Calculated properties

| Crystal | System | Theory | Remark | Result |
|---|---|---|---|---|
| dissociation of adsorbed Ta(NH)Cl4 to adsorbed TaCl4 and NH on N-terminated ε-TaN(10-11) | - | harmonic transition-state theory on optB88-vdW//rev-vdW-DF2 | the same calculation in rev-vdW-DF2 missed its lab check on barriers; a bond is so stretched that an adsorbate may be little more than its pieces; the barrier may be far too high, as the path may not begin at the reactant's lowest pose | log10 of the forward rate constant in s⁻¹ at 200 °C -2.9; log10 of the forward rate constant in s⁻¹ at 300 °C -0.2; log10 of the forward rate constant in s⁻¹ at 400 °C 1.6 |
| F-transfer step from adsorbed AlF2 to the Mo(111) surface, AlF2* → AlF* + F* | - | harmonic transition-state theory on RPBE//rev-vdW-DF2 | - | log10 of the forward rate constant in s⁻¹ at 200 °C 8.5; log10 of the forward rate constant in s⁻¹ at 300 °C 9.4; log10 of the forward rate constant in s⁻¹ at 400 °C 10.0; common logarithm of the rate constant of the back reaction in s⁻¹ per site, at 300 °C and unit coverages 10.9 |
| reaction cyclo[C(CH(CH3)2)CH(O)CHC(CH3)CHCH]* → cymene* + O* on Ru(0001) | cymene: p-cymene | harmonic transition-state theory on r²SCAN+rVV10//rev-vdW-DF2 | the same calculation in rev-vdW-DF2 missed its lab check on barriers | log10 of the forward rate constant in s⁻¹ at 200 °C 6.2; log10 of the forward rate constant in s⁻¹ at 300 °C 7.5; log10 of the forward rate constant in s⁻¹ at 400 °C 8.4; common logarithm of the rate constant of the back reaction in s⁻¹ per site, at 300 °C and unit coverages -6.9 |
| H loss from cyclo[CCH2CH2CHCH(O)CH2CH2CH]* to the surface, giving cyclo[CCCH2CH2CH(O)CHCH2CH2]* + H*, on Ir(211) | - | harmonic transition-state theory on rev-vdW-DF2 | this method missed its lab check on barriers | log10 of the forward rate constant in s⁻¹ at 200 °C 11.0; log10 of the forward rate constant in s⁻¹ at 300 °C 11.3; log10 of the forward rate constant in s⁻¹ at 400 °C 11.6; common logarithm of the rate constant of the back reaction in s⁻¹ per site, at 300 °C and unit coverages 5.4 |